| Crystal | Space group | Case | Theory | Remark | Result | experiment |
|---|---|---|---|---|---|---|
| tetragonal iron cobalt silicide (Fe₆CoSi) | P4/mmm, tetragonal | Fe_Co[0], cell size N_atoms = 32 | DFT-r2SCAN | - | average outward breathing displacement of the defect's nearest neighbours 0.012 angstrom; maximum displacement of a host atom from its unrelaxed position 0.012 angstrom | - |
| orthorhombic intermetallic Pu₂Pt (001) surface | Pnma, orthorhombic | 9.2 Å slab | DFT (LDA) | - | electronic density of states near the Fermi level (within about 0.2 eV) 4.226 states/eV per atom; spin polarization ratio near the Fermi energy 86.36 %; largest local magnetic moment (spin contribution) 5.054 Bohr magnetons | - |
| tetragonal scandium zirconium indium nitride (ScZr₂InN) | P4/mmm, tetragonal | V_Zr[0], pure-element reservoirs, 30-atom supercell | DFT-HSE06 | doubtful: it includes the strain energy of another functional's geometry | formation enthalpy 1.3 eV | - |
| Cd5ZnTe6 | R3 | - | DFT-r2SCAN | - | calculated largest gap near EF 1.248 eV; calculated highest occupied to lowest unoccupied eigenvalue gap 1.248 eV | - |
| tetragonal intermetallic ScZrInGa (110) surface | P4mm, tetragonal | 4.3 Å slab | DFT-r2SCAN | - | vacuum work function 3.7 eV | - |
| tetragonal intermetallic Ba₂Ga₃Sn₅ | P4̄m2, tetragonal | V_Ba[0], cell size N_atoms = 30 | DFT-PBEsol | - | electronic density of states near the Fermi level (within about 0.4 eV) 0.434 states/eV per atom | - |
| triclinic silver tin fluoride (AgSnF₆) | P1̄, triclinic | Fᵢ[0], cell size N_atoms = 32 | DFT-r2SCAN | - | electronic density of states near the Fermi level (within about 0.4 eV) 0.354 states/eV per atom | - |
| orthorhombic Al₂In₅N₂P₅ | Imm2, orthorhombic | P_N[0] (next to 2 Al and 2 In), cell size N_atoms = 28 | N12-SX | - | calculated largest gap near EF 1.008 eV; calculated highest occupied to lowest unoccupied eigenvalue gap 1.008 eV | - |
| orthorhombic intermetallic TaMo (001) surface | Pmmm, orthorhombic | 11.4 Å slab | DFT-PBEsol | - | vacuum work function 4.8 eV | - |
| tetragonal neptunium nickel silicide (NpNi₂Si₂) | I4/mmm, tetragonal | V_Ni[0], cell size N_atoms = 40 | DFT-PBEsol | - | electronic density of states near the Fermi level (within about 0.4 eV) 1.685 states/eV per atom; total spin moment ms of the cell 0.000 Bohr magnetons; largest local magnetic moment (spin contribution) 3.190 Bohr magnetons | - |
| tetragonal intermetallic Ta₂Nb₂Ru | I4/mmm, tetragonal | - | SevenNet-l3i5 (machine-learned potential) | - | elastic modulus C44 28.40 GPa; Voigt-Reuss-Hill Poisson ratio ν_VRH 0.435; longitudinal wave speed cL in a polycrystal 4.613 km/s; vt (polycrystal) 1.559 km/s; Debye temperature from elastic constants 204.2 K | - |
| trigonal lithium zinc silicide (Li₂ZnSi) | P3̄m1, trigonal | Ga_Zn, 1 out of 18 | BEEF-vdW | doubtful | substitution energy E_sub 0.2 eV | - |
| orthorhombic cerium nickel aluminum silicide (CeNiAlSi₃) | Cmcm, orthorhombic | - | DFT-r2SCAN | - | average distance from Si to the nearest atom 2.442 angstrom | - |
| MgZn2Se3 | I-4m2 | - | DFT-HSE06 | - | calculated largest gap near EF 2.737 eV; calculated highest occupied to lowest unoccupied eigenvalue gap 2.737 eV | - |
| trigonal AsBa₉Bi₂O₃ | P3̄m1, trigonal | - | MACE-MPA-0 (machine-learned potential) | - | vt (polycrystal) 1.339 km/s; Debye temperature from elastic constants 138.4 K | - |
| tetragonal intermetallic ScRh₂Sn | P4/mmm, tetragonal | - | DFT-PBEsol | - | elastic modulus C33 224.7 GPa; elastic modulus C44 67.02 GPa; Voigt-Reuss-Hill Poisson ratio ν_VRH 0.339; longitudinal wave speed cL in a polycrystal 5.183 km/s; vt (polycrystal) 2.561 km/s; Debye temperature from elastic constants 338.4 K | - |
| rhombohedral indium gallium aluminum phosphide (In₃Ga₂Al₂P₇) | R3m, rhombohedral | V_P[0] (site 5 of 7), cell size N_atoms = 42 | AM05 | doubtful | total spin moment ms of the cell 0.303 Bohr magnetons; largest local magnetic moment (spin contribution) 0.038 Bohr magnetons | - |
| B8 aluminum monophosphide (101̄0) surface | - | 15.5 Å slab | HSE12 | - | calculated VBM–CBM gap 0.0 eV | bulk AlP (phase not stated): band gap = 2.5 eV (indirect, at low temperature) |
| Cd2HgSeTe2 | Cmc21 | (010) surface, 7.8 Å film | TM | - | calculated smallest direct gap 1.300 eV | - |
| rhombohedral BrClZr | R3m, rhombohedral | 2D sheet, 1-layer | HSE06+BSE | - | EB of the lowest-lying direct exciton 0.708 eV; lowest bright exciton energy 1.392 eV | - |
| arsenopyrite-type AsFeSe (001) surface | - | 10.8 Å slab | DFT-PBEsol | - | vacuum work function 5.0 eV | - |
| tetragonal intermetallic Ti₂Rh | I4/mmm, tetragonal | Hf_Rh, 1 out of 9 | DFT-PBEsol | - | substitution energy E_sub 2.9 eV | - |
| LiCaGaF6 | P312 | (11-20) surface, 5.1 Å film | r2SCAN+D3(BJ)-ATM+SOC | - | E_vac − E_CBM 2.6 eV | - |
| monoclinic strontium yttrium tantalate | P2₁/c, monoclinic | Hf_Ta, 1 out of 4 | MS-B86bl | - | total spin moment ms of the cell 1 Bohr magnetons; largest local magnetic moment (spin contribution) 0.125 Bohr magnetons | - |